compound  space group  system  method  volume [A^3/atom]
Pd4InGaAl4  C2/m  uniaxially strained by -3% along [001]  r2SCAN  16.5